compound, symmetry, theory, calculated band-gap energy [eV]
TiTaIr2, P4/mmm, r²SCAN, 0.00